Simulation summary

revPBE predicts that ordered Ba₀.₅Sr₀.₅ZrO₃ (Cmmm) (remark: doubtful: it includes the strain energy of another functional's geometry) has an energy per atom referenced to the Amm2 structure of -0.13 meV per atom.